We ran transition-state theory on r²SCAN+rVV10 on the reaction MoOCl4 → MoOCl3* + Cl* at a full inhibitor layer of (dimethylamino)trimethylsilane (bound by SiMe3(NMe2) → SiC5H14N* + ½ H2; 2.0 per nm²), less one molecule per cell, on Mo(110) (clean surface) (at a gas pressure of 10 Pa, in a 1.54 nm² simulation cell) (remark: not checked against measurements; an upper limit; with estimated vibrations) and found that its base-10 logarithm of the reactive sticking coefficient, 400 °C is 0.0.
We ran r²SCAN ΔSCF on the In_{Hf}–Hᵢ pair in monoclinic hafnium dioxide (charge 0, atom: O with 1 H at 0.98 Å, 2 Hf at 2.16 to 2.25 Å and 1 In at 2.22 Å, 1.0 Å from the defect) (remark: such values missed their lab check) and found that its O 1s XPS chemical shift vs. the equivalent site in the defect-free crystal is 2.19 eV, its O 1s BE shift referenced to the mean over O sites in the pristine host is 1.95 eV, its initial-state O 1s binding-energy shift with respect to the corresponding site in the pristine crystal is 1.55 eV and its final-state relaxation contribution to the O 1s BE shift from the perfect-lattice value at the same site is 0.64 eV.